Calculated properties

Q: What does HISS give for C on Ga's site with added H near the interface of Al2O3 on cation-terminated In0.5Ga0.5As(001) (2.9 Å into the In0.5Ga0.5As from interface 1, its upper cation-terminated (001) face against Al2O3) (remark: one site in one model; shallow levels aren't counted; includes a wider rearrangement of the stack; the defect moves or rebonds away from this site)?
A: The thermodynamically stable charge state for E_F at the In0.5Ga0.5As valence band maximum is 2 e and the stable defect charge state at E_F = E_C of In0.5Ga0.5As is 0.00 e.